First-principles data

Task: estimate the DFT-r2SCAN result for neutral Ta on the Fe site (TaFe) in langasite Ba3Fe3Si2TaO14 (46-atom cell, from the pure elements) (remark: not the ground state; doubtful).
Answer: E_f -3.8 eV

Q: What does r²SCANh give for a Bi-on-Sn substitution (BiSn) in MgSc6SnN8 [P-42m] (1 in 4)?
A: The computed largest energy gap near the Fermi level is 1.122 eV, the computed electronic gap between occupied and empty levels is 0.958 eV, the total magnetic moment per cell is 1 μB and the maximum spin magnetic moment on a single atom is 0.180 μB.

Task: estimate the DFT-HSE06 result for a neutral Nb vacancy defect (Va(Nb)) (site 3 of 5) in Nb14VPt [P4/mmm] (32-atom cell, from the pure elements) (remark: doubtful: it includes the strain energy of another functional's geometry).
Answer: E_f 2.0 eV

Task: estimate the BLYP result for a (11-20)-oriented surface of RuRh2 [P-3m1] (5.3 Å film) (remark: doubtful).
Answer: DOS near EF (about ±0.2 eV) 1.756 states/eV per atom

Task: estimate the DFT-PBEsol result for TbH2O2Cl [P21/m] (remark: not the ground state).
Answer: magnetic moment 1.0 Bohr magnetons per atom

Task: estimate the AM05 result for YPd8Cu4 [C2/m].
Answer: DOS near EF (about ±0.4 eV) 0.885 states/eV per atom

Q: What does r²SCAN+rVV10 give for the (10-10) surface of V5Cr [P63/mmc] (4.3 Å film)?
A: The computed E_gap is 0.0 eV.

Task: estimate the r²SCAN+D4 result for Bi2CN17 [P1] (far pair) (remark: doubtful: it includes the strain energy of another functional's geometry).
Answer: energy of the pair relative to the two isolated defects -0.020 eV